Calculated properties

Q: What does r²SCAN+rVV10 give for Sr<sub>3</sub>PbSeS<sub>3</sub> (Pm-3m)?
A: The magnetic moment per atom is 0.00 μB/atom.

Task: estimate the Boltzmann equation in PET-OMat, on a structure that the potential relaxed and DFT didn't result for TiVO4 (P21/m) (temperature: 300).
Answer: mean lattice thermal conductivity κ<sub>L</sub> at room temperature (BTE, machine learning potential) 4.12 W/(m·K), phonon thermal conductivity in the direction of highest conductivity at room temperature from Boltzmann transport calculations with an ML potential 6.18 W/(m·K), lattice thermal conductivity along the least conductive direction at room temperature (BTE, machine-learned potential) 2.71 W/(m·K), max-to-min anisotropy ratio of the phonon thermal conductivity at room temperature from BTE calculations with a machine-learned force field 2.28, orientation-averaged phonon thermal conductivity at room temperature excluding phonon-isotope scattering (BTE with MLIP force constants) 4.12 W/(m·K) and MLIP-BTE average phonon linewidth normalized by frequency at room temperature 6.06 %

Task: estimate the DFT-r2SCAN result for ZrO(O2) (P21/m).
Answer: theoretical Kane energy E<sub>P</sub> of the lowest direct interband transition 0.00 eV

Q: What does DFT-r2SCAN give for a (201) slab of Hf<sub>4</sub>CN<sub>3</sub> (Cmmm)?
A: The E<sub>surf</sub> is 1.74 J m⁻².

Q: What does r²SCAN+rVV10 give for Hf(TeO3)2 (P21/c)?
A: The incompressibility is 27 GPa.

Q: What does DFT-r2SCAN give for Lu<sub>2</sub>Ta<sub>3</sub>N<sub>4</sub> (I4/mmm)?
A: The incompressibility is 244 GPa.

Task: estimate the DFT-r2SCAN result for Na<sub>4</sub>Ba<sub>4</sub>CaCd<sub>3</sub>Ga<sub>4</sub>Se<sub>16</sub> (I-4).
Answer: magnetic moment per atom 0.00 μB/atom

Q: What does DFT-r2SCAN give for a (0001) slab of Cs<sub>6</sub>PtBi<sub>2</sub> (R-3m)?
A: The work function Φ is 1.69 eV.

Task: estimate the DFT-HSE06 result for CsBaBiUO<sub>7</sub> (Imma).
Answer: theoretical energy gap 2.60 eV

Q: What does r²SCAN+U give for Sr<sub>6</sub>PbFe<sub>4</sub>O<sub>10</sub>Br<sub>4</sub>Cl<sub>2</sub> (P-4m2)?
A: The incompressibility is 42 GPa.

Q: What does DFT-PBEsol give for Zr<sub>2</sub>N (I4<sub>1</sub>/amd)?
A: The magnetic moment per atom is 0.00 μB/atom.

Task: estimate the DFT-r2SCAN result for Hf3Be2C4 (R-3m).
Answer: bulk resistivity at room temperature 15.0 μΩ-cm

Task: estimate the Boltzmann equation in PET-MAD, on a structure that the potential relaxed and DFT didn't result for HgCdTe<sub>2</sub> (P-4m2) (temperature: 300).
Answer: mean lattice thermal conductivity κ<sub>L</sub> at room temperature (BTE, machine learning potential) 1.17 W/(m·K), phonon thermal conductivity in the direction of highest conductivity at room temperature from Boltzmann transport calculations with an ML potential 1.24 W/(m·K), lattice thermal conductivity along the least conductive direction at room temperature (BTE, machine-learned potential) 1.02 W/(m·K), max-to-min anisotropy ratio of the phonon thermal conductivity at room temperature from BTE calculations with a machine-learned force field 1.22, orientation-averaged phonon thermal conductivity at room temperature excluding phonon-isotope scattering (BTE with MLIP force constants) 1.17 W/(m·K) and MLIP-BTE average phonon linewidth normalized by frequency at room temperature 5.58 %

Q: What does r²SCAN+U give for FeSbO<sub>3</sub> (Pnma)?
A: The mean atomic volume is 11.8 Å^3/atom.

Task: estimate the a model fitted to full electron-phonon transport (PBEsol, on bands fitted to HSE06's, with spin-orbit coupling) result for AlTe (P63/mmc) (carriers: electrons).
Answer: (S²σ)_max for electrons 19 μW/(cm K²)

Task: estimate the Meep, on r²SCAN result for Hf<sub>2</sub>IrAl<sub>3</sub> (R-3m).
Answer: dense L/S contrast of the mask 95.5 % and best focus (BF) difference between two pitches on the photomask 6.3 nm

Task: estimate the r²SCAN+U result for Pb<sub>2</sub>MoO<sub>4</sub> (P-42<sub>1</sub>c) (temperature: 300).
Answer: four-phonon contribution to the total scattering rate of heat-carrying phonons at room temperature (BTE, r2SCAN+U) 13.7 % and mean free path at which the normalized cumulative κ<sub>ph</sub> reaches 0.5 at room temperature in r²SCAN+U BTE calculations 47.2 nm

Task: estimate the Boltzmann equation in r²SCAN result for CaCuPt<sub>2</sub>O<sub>6</sub> (Cmmm) (temperature: 300) (remark: without scattering by spins).
Answer: mean κ<sub>lat</sub> at room temperature obtained by solving the phonon Boltzmann equation with r2SCAN force constants 38.35 W/(m·K), 300 K lattice thermal conductivity (LTC) in the lowest-κ direction from r2SCAN Boltzmann transport calculations 25.63 W/(m·K) and κ<sub>L</sub> anisotropy (max/min) at room temperature from the r²SCAN phonon BTE 2.24

Q: What does r²SCAN0 give for GaSO₃Cl₂F (P1̄)?
A: The theoretical energy gap is 7.40 eV.

Task: estimate the HSE06 with spin-orbit coupling where it matters, averaged at 300 K, over all directions result for Si<sub>16</sub>BC<sub>14</sub>N (Pmm2) (carriers: holes).
Answer: average hole effective mass (HSE06) 0.64 m_0

Task: estimate the DFT-r2SCAN result for a (103) slab of Na<sub>2</sub>ZnSn<sub>4</sub>Ge (I-42d).
Answer: work function Φ 3.84 eV

Q: What does r²SCAN+rVV10 give for NiHf<sub>3</sub>Se<sub>6</sub> (P6<sub>3</sub>cm)?
A: The magnetic moment per atom is 0.00 μB/atom.

Q: What does DFT-HSE06 give for Sr<sub>4</sub>Sn<sub>2</sub>Se<sub>9</sub> (Pbam)?
A: The theoretical energy gap is 1.58 eV.

Task: estimate the Boltzmann equation in r²SCAN result for orthorhombic zinc silicon nitride (temperature: 300, grain: 20).
Answer: mean κ<sub>lat</sub> at room temperature obtained by solving the phonon Boltzmann equation with r2SCAN force constants 55.46 W/(m·K), 300 K lattice thermal conductivity (LTC) in the lowest-κ direction from r2SCAN Boltzmann transport calculations 51.22 W/(m·K), κ<sub>L</sub> anisotropy (max/min) at room temperature from the r²SCAN phonon BTE 1.17, r2SCAN BTE mode-averaged phonon linewidth normalized by frequency at room temperature 0.80 %, wave-like tunneling fraction of the lattice thermal conductivity at room temperature from the Boltzmann transport equation with r2SCAN 0.00 % and κ<sub>L</sub> (r2SCAN, T = 300 K, grain size 20 nm) 4.80 W/(m·K)